Computed values

compound, symmetry, case, theory, remark, result
monoclinic zirconium dioxide, "P21/c, no. 14", "point defect La_Zr, charge +1, spin 1, about C1 symmetry, nucleus: O with 3 Zr at 2.09 to 2.28 Å and 1 O at 2.29 Å, 2.29 Å from the atom with the most spin", PBEsol on HSE06 geometries, "a lower, rearranged state exists", ¹⁷O isotropic hyperfine coupling constant -15.8 MHz; ¹⁷O axial hyperfine parameter b with A∥ = a + 2b -28.6 MHz; ¹⁷O CQ -5.81 MHz; site spin magnetisation (Voronoi-cell integration) 0.376 electrons
Ni3Al (trinickel aluminide), "Pm-3m, no. 221", "V_Al–O complex, 4 Ni and 1 Al around the oxygen atom", PBEsol on rescaled r2SCAN geometries, "not checked against measurements; run without spin, though r2SCAN would give the crystal moments", "binding energy Eb between the vacancy and the O interstitial (zero-point vibrations omitted, positive if binding is favourable) 1.13 eV; O–vacancy binding energy (relative to interstitial O, positive for attraction, with r2SCAN ZPE correction) 1.12 eV"
pristine copper (111) substrate, -, "C atom (bonded to 3 H, and to 3 Cu of the surface) of intact adsorbed CH3, 1.14 nm⁻² coverage", r2SCAN+rVV10, -, d_C-H 1.10 Å; shortest adsorbate–surface C–Cu distance 2.20 Å; largest C(adsorbate)–Cu(surface) bond distance 2.21 Å; vertical distance above the highest heavy atom of the adsorbate-free surface 1.7 Å
the gas-phase ion-pair formation e⁻ + InClBr2 → InBr2⁺ + Cl⁻ + e⁻, -, -, B2GP-PLYP-D3(BJ)//ωB97X-D3(BJ), not checked against measurements, reaction threshold energy from thermochemistry at 0 K 7.85 eV
"freestanding (111)-oriented HfO2 thin film 5 cation layers thick, cut from the ferroelectric orthorhombic Pca2_1 phase", -, "polar axis c, in-plane lattice relaxed, with areas as cut, with 1 × (OH⁻ added on the positive face and H⁺ added on the negative face) per 45 Å² cell", r2SCAN+rVV10, not checked against measurements, interlayer spacing between cation layers 1 and 2 (numbered from the positively polarized surface) 2.983 Å; interlayer spacing between cation layers 2 and 3 (numbered from the positively polarized surface) 2.967 Å; interlayer spacing between cation layers 3 and 4 (numbered from the positively polarized surface) 2.979 Å; interlayer spacing between cation layers 4 and 5 (numbered from the positively polarized surface) 2.964 Å
Lu-substituted wurtzite AlN (16.7% cation-site substitution), -, "stress-free, Al40Lu8N48 SQS supercell, one configuration", r2SCAN+rVV10, -, effective coordination number of Al 4.0; mean bond length of aluminum atoms 1.904 Å; effective coordination number of Lu 4.0; mean bond length of lutetium atoms 2.150 Å; effective coordination number of N 3.8; mean bond length of nitrogen atoms 1.922 Å
gas-phase dissociative ionization e⁻ + acnac → CH3NCCHC(O)CH3 + CH3⁺ + 2 e⁻, -, parent molecule: the neutral radical of the 4-methylamino-3-penten-2-onato ligand, PBE0-D3(BJ)//ωB97X-D3(BJ), not checked against measurements, reaction threshold energy from thermochemistry at 0 K 11.68 eV
bare (0001) face of alpha-phase Al2O3, -, "ligand transfer O* + NbCl5 → O-NbCl4* + Cl*, which hands Cl to a top Al atom (originally bonded to 3 O), cell area 1.37 nm²", HSE06-D3(BJ)//r2SCAN+rVV10, not checked against measurements; a higher saddle may lie on the way, "activation energy Ea, referenced to the adsorbed state 0.12 eV; transition-state energy vs. reactants at infinite separation -3.17 eV; reverse barrier 0.63 eV; overall barrier (largest rise from any state to a later one) 0.12 eV"
rhombohedral LAO, -, "V_La-V_O associate, ground-state structure at each charge state q", DFT (r2SCAN), "rough, as the host's stress is far from linear; depends on the cell's size; not checked against measurements", "lowest eigenvalue of the elastic dipole tensor in charge state +1, with the Fermi level at the VBM (positive for lattice expansion) -5.3 eV; intermediate principal double-force moment of the defect (elastic dipole, positive = expansive), charge +1, Fermi level at the top of the valence band 1.8 eV; elastic dipole tensor, max. principal value (q = +1, EF at VBM, > 0 for expansion) 12.1 eV"
ion-pair production in the gas phase (e + FeBr(CO) → CO⁺ + FeBr⁻ + e), -, -, CCSD(T)//ωB97X-D3(BJ), not checked against measurements, reaction threshold energy from thermochemistry at 0 K 13.91 eV
a-SiO2 with an OH site density of 4.1 sites/nm², -, "reaction [C4H9O3P]H* + Hf(NMe2)4 → [C4H9O3P]Hf(NMe2)3* + HNMe2 (Hf(NMe2)4 = tetrakis(dimethylamido)hafnium) at a full inhibitor layer of butylphosphonic acid (bound by BuPO3H2 + OH* → PC4H10O3* + H2O; 3.4 per nm²), 10 Pa gas pressure, 1.45 nm² cell", transition-state theory on r2SCAN+rVV10, "not checked against measurements; from a constrained structure, not a true saddle; one patch of a glass that a learned potential made; the slab has a lower form; the top may be a constrained point on the way into the layer; with estimated vibrations", "Arrhenius activation energy Ea with the adsorbed state as initial state, T = 250 °C 0.19 eV; log10 of the pre-exponential factor for the reaction from the adsorbed state in s⁻¹ at 250 °C 10.3; log10 of the rate constant from the adsorbed state in s⁻¹ at 250 °C 8.4; base-10 logarithm of the reactive sticking coefficient, 250 °C -5.2"
dissociation of adsorbed MoBr into adsorbed Mo and Br on Si-terminated Mo3Si(110), -, -, r2SCAN+rVV10//rev-vdW-DF2, the same calculation in rev-vdW-DF2 missed its lab check, energy barrier for the surface reaction from the adsorbed initial state 0.96 eV
single Ir atom on freestanding pristine monolayer 1H-NbS2, -, saddle-point geometry for through-sheet diffusion, rev-vdW-DF2, -, vertical distance from the sheet midplane 0.07 Å; QB(Ir) -0.06 e; local magnetic moment on the Ir atom from Hirshfeld partitioning 0.00 Bohr magnetons; total magnetic moment 0 Bohr magnetons; minimum Ir–S distance 2.29 Å; minimum Ir–Nb distance 2.32 Å
gas-phase dissociative ionization e⁻ + SiH3(SiMe3) → SiH3⁺ + SiMe3 + 2 e⁻, -, -, PBE0-D3(BJ)//ωB97X-D3(BJ), not checked against measurements, reaction threshold energy from thermochemistry at 0 K 11.47 eV
"Br atom transfer from adsorbed SiHBr3 to the Si-terminated TaSi2(10-12) surface, leaving SiHBr2*", -, -, RPBE//rev-vdW-DF2, "a lower path, on which other bonds change too, may exist; the reactant is unbound in this method, so this means little", energy barrier for the surface reaction from the adsorbed initial state 0.43 eV
fragmentation of adsorbed CH2NH into CH2 and NH adspecies on Si-terminated t-WSi2(112), -, -, harmonic transition-state theory on r2SCAN+rVV10//rev-vdW-DF2, the same calculation in rev-vdW-DF2 missed its lab check on barriers, log10 of the forward rate coefficient in s⁻¹ at 200 °C -1.5; log10 of the forward rate coefficient in s⁻¹ at 300 °C 1.1; log10 of the forward rate coefficient in s⁻¹ at 400 °C 3.0; log10 of the fraction of gas-phase collisions with the surface that lead to reaction at 300 °C 0.0
gas-phase dissociation PMe2(SMe)⁻ → PMe2 + SMe⁻, -, -, ωB97M-V//ωB97X-D3(BJ), not checked against measurements; the ion is at best metastable, D(0 K) 0.55 eV
the reaction SiOH* → OH* + Si* on Mo(110), -, -, r2SCAN+rVV10//rev-vdW-DF2, the same calculation in rev-vdW-DF2 missed its lab check, energy barrier for the surface reaction from the adsorbed initial state 0.96 eV
c-indium(III) oxide, -, "Si_In-O_i associate, charge +2, spin 1/2, on the In site with 6 O at a mean 2.19 Å, about C1 symmetry, nucleus: In with 6 O at 2.07 to 2.49 Å, 3.09 Å from the atom with the most spin", hybrid DFT (HSE06), -, site spin magnetisation (Voronoi-cell integration) 0.002 electrons; net s-electron spin within the atom's projector augmented-wave sphere -0.001 electrons; net p-electron spin within the atom's projector augmented-wave sphere -0.001 electrons; atomic d spin population ρd (PAW sphere) 0.003 electrons
amorphous In-Ga-Zn-O (In:Ga:Zn = 3:1:2), -, "O atom (bonded to 3 In and 1 Zn at 1.94 to 2.33 Å), pristine structure from quench run 1", LAK on r2SCAN geometries, such values missed their lab check; a learned potential made the glass, ¹⁷O quadrupolar coupling constant C_Q 1.64 MHz
reaction [Au(OH)(H2O)](aq) ⇌ [Au(OH)2]⁻(aq) + H⁺(aq), -, -, LC-ωPBE-D3(BJ)/SMD//B3LYP-D4 with no outer waters and a literature proton hydration energy, the same calculation in ωB97M-V/SMD missed its lab check; the method's mean absolute error on like measurements is 4.1 log units, "dissociation constant (pKa, 25 °C) 8.6"
amorphous In-Ga-Zn-O (In:Ga:Zn = 2:1:2), -, "In atom (neighbours O at 2.06, 2.17, 2.22 and 2.34 Å; H at 1.93 and 1.94 Å; nearest metal In at 2.88 Å; 1.93 Å from the defect) at an O vacancy holding two H (charge 0; as two H on metals; the missing O was bonded to 2 In and 2 Zn; nearest metals In at 2.2 Å, In at 2.2 Å, Zn at 2.6 Å, Zn at 3.1 Å and In at 3.7 Å)", HSE06 on r2SCAN geometries, "such values missed their lab check, which had only other elements; a learned potential made the glass; the sign means little, as η is near 1", ¹¹⁵In NQCC (C_Q) -229 MHz; η (EFG) 0.94
diamond (carbon), -, point defect O_C, hybrid DFT (HSE06), a charge may not be stable, lower limit of the stable charge states -2 e
reaction AlCl2(NSi2H6)(g) + e⁻ → AlCl(NSi2H6)(g) + Cl⁻(g), -, -, B2GP-PLYP-D3(BJ)//ωB97X-D3(BJ), not checked against measurements, reaction threshold energy from thermochemistry at 0 K 1.48 eV
gaseous GeH(NMe2)⁺, -, "doublet, cation of: (dimethylamido)hydridogermanium", ωB97X-D3(BJ), -, charge on the Ge atom from Hirshfeld population analysis (HPA) 0.69 e; Hirshfeld atomic charge of the terminal H on the Ge centre 0.05 e; q_Hirshfeld(NMe2) 0.25 e; Hirshfeld atomic spin population of germanium 0.76; Hirshfeld spin population on the terminal H atom bonded to the central Ge 0.16; Hirshfeld spin pop. on NMe2 0.09
gas-phase reaction Ir(triaz)3 → Ir(triaz)2 + triaz, -, "triaz: 1,3-diisopropyltriazenido", PBE0-D3(BJ), -, shortest Ir-N bond length to the leaving ligand in the reactant 2.040 Å; longest Ir–N distance to the leaving group in the reactant 2.061 Å; total Wiberg-Mayer bond index to the leaving ligand 1.01; Bader charge of the leaving ligand in the reactant -0.45 e; unrelaxed electronic dissociation energy 543 kJ mol⁻¹
the gas-phase dissociative electron attachment e⁻ + HfCpBr3 → HfBr3 + Cp⁻, -, -, ωB97M-V//ωB97X-D3(BJ), not checked against measurements, reaction threshold energy from thermochemistry at 0 K 2.80 eV
β-Si3N4(0001) with 6.0 OH and 6.0 NH per nm², -, "ordered monolayer of the aminosilane C14H16F17NSi (O-H* + R-SiMe2(NMe2) → O-SiMe2R* + HNMe2, R = 1H,1H,2H,2H-perfluorodecyl), 2 molecules per nm², 1 per cell", rev-vdW-DF2, this kind of calculation missed its lab check; such tilts were far too large, chain tilt with respect to the substrate normal 56 degrees
the gas-phase dissociative electron attachment e⁻ + InH2Me → InH2⁻ + CH3, -, -, B2GP-PLYP-D3(BJ)//ωB97X-D3(BJ), not checked against measurements, reaction threshold energy from thermochemistry at 0 K 1.36 eV
gas-phase reaction SiH3(StBu) → SiH2 + tBuSH, -, -, r2SCAN-D4//PBE0-D3(BJ), not checked against measurements; the saddle lies below the separated products, ΔH‡_298K for a single step 235.0 kJ mol⁻¹
amorphous In-Ga-Zn-O (In:Ga:Zn = 10:1:1), -, "O atom (bonded to 3 In; 2.77 Å from the defect) at an O vacancy holding one H (charge -1; as H on metal; the missing O was bonded to 3 In; nearest metals In at 2.1 Å, In at 2.2 Å, In at 2.4 Å, Ga at 2.9 Å and In at 3.5 Å)", DFT (r2SCAN), "such values missed their lab check; a learned potential made the glass; it may ionize in a larger cell; metals trap two of the electrons, and in HSE06 such forms are almost never as stable as charge +1; includes a lasting rearrangement of the glass", ¹⁷O quadrupolar coupling constant C_Q 5.35 MHz; η (EFG) 0.26
single W atom adsorbed on Ru(0001), -, -, DFT (PBEsol), the same calculation in r2SCAN+rVV10 missed its lab check on barriers, activation energy for adatom hopping along the easiest direction 0.640 eV